1. CsMnO4Rb2 (I-42m): PBEsol ΔHf -1.70 eV/atom